{"compound": "Zr2N", "space_group": "P42/mnm", "method": "DFT-PBE", "near-Fermi-level density of states (DOS, window half-width ≈ 0.4 eV) [states/eV per atom]": 0.516}
{"compound": "Na2Au2PbGe", "space_group": "Cm", "system": "neutral B interstitial, 24-atom cell", "method": "DFT-PBE", "near-Fermi-level density of states (DOS, window half-width ≈ 0.4 eV) [states/eV per atom]": 0.267}
{"compound": "Ag5In3", "space_group": "P-3m1", "system": "Pb substituting for Ag (site 2 of 3), 1 in 20", "method": "DFT-PBE", "near-Fermi-level density of states (DOS, window half-width ≈ 0.4 eV) [states/eV per atom]": 0.358}
{"compound": "ordered Ta0.5Nb0.5N", "space_group": "P31m", "method": "DFT (LDA)", "near-Fermi-level density of states (DOS, window half-width ≈ 0.4 eV) [states/eV per atom]": 0.124}
{"compound": "B8N7P", "space_group": "Pm", "method": "DFT-PBE", "remark": "doubtful: the average over energy may be far from the value at the Fermi level itself, and can even change the other way", "near-Fermi-level density of states (DOS, window half-width ≈ 0.4 eV) [states/eV per atom]": 0.004}
{"compound": "ordered Hf0.75Ti0.25N", "space_group": "Pm-3m", "method": "DFT-PBE", "near-Fermi-level density of states (DOS, window half-width ≈ 0.4 eV) [states/eV per atom]": 0.358}
{"compound": "BaIr2P2", "space_group": "I4/mmm", "method": "DFT-PBEsol", "near-Fermi-level density of states (DOS, window half-width ≈ 0.4 eV) [states/eV per atom]": 0.457}
{"compound": "Ag3In4Sb", "space_group": "Pm", "system": "substitutional lead on the silver site (PbAg) (next to 1 Ag and 6 In), 8.33% Pb", "method": "DFT-PBEsol", "near-Fermi-level density of states (DOS, window half-width ≈ 0.4 eV) [states/eV per atom]": 0.365}
{"compound": "beta-tin Si", "space_group": "I41/amd", "system": "neutral monovacancy (VSi), 32-atom cell", "method": "DFT (LDA)", "remark": "doubtful: the k-mesh, or the interpolation on it, may be too coarse", "near-Fermi-level density of states (DOS, window half-width ≈ 0.4 eV) [states/eV per atom]": 0.367}
{"compound": "Ru2Pt", "space_group": "R32", "system": "substitutional gold on the ruthenium site (AuRu) (next to 6 Pt and 6 Ru), 1 in 16", "method": "DFT (LDA)", "near-Fermi-level density of states (DOS, window half-width ≈ 0.4 eV) [states/eV per atom]": 1.190}
{"compound": "ordered Hf0.25Ti0.75Si2", "space_group": "C222", "method": "DFT (LDA)", "near-Fermi-level density of states (DOS, window half-width ≈ 0.4 eV) [states/eV per atom]": 0.335}
{"compound": "zeta′-Au5Sn", "system": "substitutional indium on the tin site (InSn), 1 in 4", "method": "DFT-r2SCAN", "near-Fermi-level density of states (DOS, window half-width ≈ 0.4 eV) [states/eV per atom]": 0.284}
{"compound": "CoTiF6", "space_group": "Fm-3m", "system": "neutral vacant cobalt site (VCo), 32-atom cell", "method": "optB88-vdW", "remark": "not the ground state", "near-Fermi-level density of states (DOS, window half-width ≈ 0.4 eV) [states/eV per atom]": 0.346, "spin polarization near E_F [%]": -99.61, "cell spin magnetic moment [Bohr magnetons]": 11, "largest on-site spin moment [Bohr magnetons]": 2.985}
{"compound": "PdTeSe", "space_group": "P3m1", "method": "rSCAN", "near-Fermi-level density of states (DOS, window half-width ≈ 0.4 eV) [states/eV per atom]": 0.385}
{"compound": "HfTi4S3Se7", "space_group": "P3m1", "method": "DFT (LDA)", "near-Fermi-level density of states (DOS, window half-width ≈ 0.4 eV) [states/eV per atom]": 0.278}
{"compound": "HfVN2", "space_group": "P-6m2", "method": "DFT-r2SCAN", "remark": "doubtful: a missing or small moment may come from starting with too little spin, or none", "near-Fermi-level density of states (DOS, window half-width ≈ 0.4 eV) [states/eV per atom]": 0.631}
{"compound": "AuCu3-type ScIn3", "method": "DFT-PBEsol", "near-Fermi-level density of states (DOS, window half-width ≈ 0.4 eV) [states/eV per atom]": 0.414}
{"compound": "NiB", "space_group": "Cmcm", "method": "DFT (LDA)", "near-Fermi-level density of states (DOS, window half-width ≈ 0.4 eV) [states/eV per atom]": 0.337}
{"compound": "AlB2-type TiB2", "space_group": "P6/mmm", "system": "neutral C interstitial, 24-atom cell", "method": "DFT-PBEsol", "near-Fermi-level density of states (DOS, window half-width ≈ 0.4 eV) [states/eV per atom]": 0.189}
{"compound": "NaAlGe", "space_group": "P4/nmm", "method": "DFT-PBEsol", "near-Fermi-level density of states (DOS, window half-width ≈ 0.4 eV) [states/eV per atom]": 0.160}
{"compound": "Nb2Si3C5", "space_group": "Cm", "system": "neutral vacant carbon site (VC) (site 2 of 3), 30-atom cell", "method": "DFT-PBEsol", "near-Fermi-level density of states (DOS, window half-width ≈ 0.4 eV) [states/eV per atom]": 0.414}
{"compound": "Al3Sn", "space_group": "I4/mmm", "system": "neutral vacant aluminum site (VAl) (site 2 of 2), 32-atom cell", "method": "DFT-PBEsol", "remark": "doubtful", "near-Fermi-level density of states (DOS, window half-width ≈ 0.4 eV) [states/eV per atom]": 0.486}
{"compound": "CoCuAl3", "space_group": "P3m1", "method": "DFT-PBEsol", "near-Fermi-level density of states (DOS, window half-width ≈ 0.4 eV) [states/eV per atom]": 0.318}
{"compound": "ordered Hf0.6Zr0.4N", "space_group": "Immm", "method": "MS2", "near-Fermi-level density of states (DOS, window half-width ≈ 0.4 eV) [states/eV per atom]": 0.300}